Simulation summary

the reaction cyclo[CH2CH2CH2CH2CH2]* → cyclo[CH2CH2CH2CH2CH]* + H* on Ru(0001) was studied in RPBE//rev-vdW-DF2, where its energy of the transition state relative to the gas-phase reactant equals 1.18 eV.

the reaction Mo(CH2CHCH2)Cp(CO)2* → Mo(CH2CHCH2)Cp(CO)* + CO* on Mo(110) precovered with 2.9 CH2CHCH2 per nm² (surface cell area 1.75 nm²) was studied in r2SCAN+rVV10//rev-vdW-DF2 (remark: the same calculation in rev-vdW-DF2 missed its lab check on clean surfaces' barriers; the layer rearranges into a higher form than its reference, and a lower one may exist; the search may have missed a lower arrangement of the layer; only an estimate, as no saddle converged), where its energy of the transition state relative to the gas-phase reactant equals -2.39 eV and its energy of the transition state less that on the clean surface, both relative to the gas equals 2.93 eV.

the reaction Al(CH3)Br2* → AlBr2* + CH3* on W(110) was studied in optB88-vdW//rev-vdW-DF2 (remark: the same calculation in rev-vdW-DF2 missed its lab check; only an estimate, as no saddle converged; a reactant or product has no intact minimum), where its energy of the transition state relative to the gas-phase reactant equals -0.76 eV.

the reaction Ir(MeCp)(chd)* → Ir(cyclo[C(CH2)CHCHCHCH])(chd)* + H* on Ir(111) precovered with 1.2 (MeCp) per nm² (1.61 nm² cell, chd: 1,3-cyclohexadiene) was studied in RPBE//rev-vdW-DF2 (remark: any barrier to entering the layer is left out), where its energy of the transition state relative to the gas-phase reactant equals 1.55 eV.

Within RPBE//rev-vdW-DF2, dissociation of adsorbed SiCl3F into SiCl2F* and Cl* on Si-terminated t-MoSi2(112) (tetragonal) is found to have an energy of the transition state relative to the gas-phase reactant of 0.97 eV.

the reaction Rh(C2H4)2(Cp)* → Rh(cyclo[CCHCHCHCH])(C2H4)2* + H* on Rh(111) was studied in RPBE//rev-vdW-DF2, where its energy of the transition state relative to the gas-phase reactant equals 0.84 eV.

Si3H8(a) → SiH3SiH2(a) + SiH3(a) at the Si-terminated Mo5Si3(110) surface was studied in RPBE//rev-vdW-DF2 (remark: it probably has a faster way to split; only an estimate, as no saddle converged; a reactant or product has no intact minimum), where its energy of the transition state relative to the gas-phase reactant equals 0.53 eV.

the reaction Ti(CH3CH(CH3)O)4* → Ti(CH3CH(CH3)O)3(CH3C(CH3)O)* + H* on Al-terminated Al3Ti(110) precovered with 5.9 CH3 per nm² (surface cell area 1.87 nm²) was studied in r2SCAN+rVV10//rev-vdW-DF2 (remark: the same calculation in rev-vdW-DF2 missed its lab check on clean surfaces' barriers; the barrier may be too low, as DFT didn't follow the whole path), where its energy of the transition state relative to the gas-phase reactant equals 0.51 eV.